{"compound": "zinc-blende SiC", "method": "DFT-r2SCAN", "band gap's slope at 300 K (by vibrations at a fixed lattice) [meV/K]": -0.18, "band gap's zero point shift (by vibrations at a fixed lattice) [meV]": -187, "band gap's shift at 300 K (by vibrations at a fixed lattice) [meV]": -212}
{"compound": "clinosafflorite (CoAs₂)", "method": "DFT-r2SCAN", "remark": "By 300 K the gap moves by over half of itself, which is too much for a theory of second order", "band gap's slope at 300 K (by thermal expansion) [meV/K]": -0.08, "band gap's zero point shift (by thermal expansion) [meV]": -14, "band gap's shift at 300 K (by thermal expansion) [meV]": -30}
{"compound": "ordered Mg₀.₅Cd₀.₅Te", "space_group": "Pmn2₁", "method": "DFT-r2SCAN", "band gap's slope at 300 K (by thermal expansion) [meV/K]": -0.09, "band gap's zero point shift (by thermal expansion) [meV]": -16, "band gap's shift at 300 K (by thermal expansion) [meV]": -33}
{"compound": "β-Ca₂SiO₄", "space_group": "P2₁/c", "method": "DFT-r2SCAN", "band gap's slope at 300 K (by thermal expansion) [meV/K]": -0.32, "band gap's zero point shift (by thermal expansion) [meV]": -69, "band gap's shift at 300 K (by thermal expansion) [meV]": -131}
{"compound": "In2S3", "space_group": "Cc", "method": "DFT-r2SCAN", "band gap's slope at 300 K (by vibrations at a fixed lattice) [meV/K]": -0.85, "band gap's zero point shift (by vibrations at a fixed lattice) [meV]": -141, "band gap's shift at 300 K (by vibrations at a fixed lattice) [meV]": -328}
{"compound": "MgAl2O4 spinel", "space_group": "Fd-3m", "method": "DFT-r2SCAN", "band gap's slope at 300 K (by thermal expansion) [meV/K]": -0.18, "band gap's zero point shift (by thermal expansion) [meV]": -99, "band gap's shift at 300 K (by thermal expansion) [meV]": -121}
{"compound": "Al4CO4", "space_group": "Cmc21", "method": "DFT-r2SCAN", "band gap's slope at 300 K (by vibrations at a fixed lattice) [meV/K]": -0.70, "band gap's zero point shift (by vibrations at a fixed lattice) [meV]": -682, "band gap's shift at 300 K (by vibrations at a fixed lattice) [meV]": -793}
{"compound": "AgCsSe₄", "space_group": "P2₁2₁2₁", "method": "DFT-r2SCAN", "band gap's slope at 300 K (by thermal expansion) [meV/K]": 0.04, "band gap's zero point shift (by thermal expansion) [meV]": 2, "band gap's shift at 300 K (by thermal expansion) [meV]": 13}
{"compound": "Mg2OS", "space_group": "Pmmn", "method": "DFT-r2SCAN", "band gap's slope at 300 K (by vibrations at a fixed lattice) [meV/K]": -0.49, "band gap's zero point shift (by vibrations at a fixed lattice) [meV]": -323, "band gap's shift at 300 K (by vibrations at a fixed lattice) [meV]": -393}
{"compound": "rock-salt PbSe", "space_group": "Fm3̄m", "method": "DFT-r2SCAN", "band gap's slope at 300 K (by vibrations at a fixed lattice) [meV/K]": 0.02, "band gap's zero point shift (by vibrations at a fixed lattice) [meV]": -20, "band gap's shift at 300 K (by vibrations at a fixed lattice) [meV]": -12}
{"compound": "double perovskite NbYSr₂O₆", "method": "DFT-r2SCAN", "band gap's slope at 300 K (by vibrations at a fixed lattice) [meV/K]": -0.57, "band gap's zero point shift (by vibrations at a fixed lattice) [meV]": -588, "band gap's shift at 300 K (by vibrations at a fixed lattice) [meV]": -681}
{"compound": "CdMg₂Te₃", "space_group": "Cc", "method": "DFT-r2SCAN", "band gap's slope at 300 K (by vibrations at a fixed lattice) [meV/K]": -0.63, "band gap's zero point shift (by vibrations at a fixed lattice) [meV]": -81, "band gap's shift at 300 K (by vibrations at a fixed lattice) [meV]": -233}
{"compound": "In₂Li₂SiS₆", "space_group": "Cc", "method": "DFT-r2SCAN", "band gap's slope at 300 K [meV/K]": -0.84, "band gap's zero point shift [meV]": -201, "band gap's shift at 300 K [meV]": -368, "band gap's change from 0 to 300 K [meV]": -167, "mean electronic permittivity": 4.70}
{"compound": "ordered In₀.₅Al₀.₅Sb", "space_group": "I4̄2d", "method": "DFT-r2SCAN", "band gap's slope at 300 K (by thermal expansion) [meV/K]": -0.09, "band gap's zero point shift (by thermal expansion) [meV]": -24, "band gap's shift at 300 K (by thermal expansion) [meV]": -37}
{"compound": "chalcopyrite In₀.₅Ga₀.₅P", "method": "DFT-r2SCAN", "band gap's slope at 300 K (by vibrations at a fixed lattice) [meV/K]": -0.30, "band gap's zero point shift (by vibrations at a fixed lattice) [meV]": -55, "band gap's shift at 300 K (by vibrations at a fixed lattice) [meV]": -117}
{"compound": "ScAgSe₂", "space_group": "P2₁2₁2₁", "method": "DFT-r2SCAN", "band gap's slope at 300 K (by thermal expansion) [meV/K]": 0.08, "band gap's zero point shift (by thermal expansion) [meV]": 7, "band gap's shift at 300 K (by thermal expansion) [meV]": 28}